Simulation summary

Calculations on the reaction O-H* + (O)2WF4* → (O)3WF3* + HF (later ligand exchange; following O-H* + WF6 → O-WF5* + HF and then O-H* + O-WF5* → (O)2WF4* + HF; the grafted W is bonded to two O of the surface) on amorphous SiO2 with 4.1 OH per nm² (1.45 nm² cell) with r2SCAN+rVV10 (remark: not checked against measurements; includes a rearrangement after desorption; may be largely strain; one patch of a glass that a learned potential made) yield a desorption energy of the gaseous product of -0.76 eV.